DFT results

## ScPt6Sb [P4/mmm]
r2SCAN results
bulk modulus: 214 GPa